{"formula": "Sr2MgSi2O7", "sg": "P2_1/c", "xc": "r2SCAN", "electron effective mass m* [m0]": 0.46}